formula & space group & theory & mean atomic volume [Å³/atom] \\
\hline
ordered PbSe0.5Te0.5 & R-3m & MACE-MPA-0 (machine-learned potential) & 32.8 \\